First-principles data

r2SCAN+rVV10 gives the (101̄1) facet of neodymium oxycyanamide [P3̄m1] (remark: 4f levels left out) a semilocal ionisation energy of 5.61 eV and a semilocal electron affinity of 1.62 eV.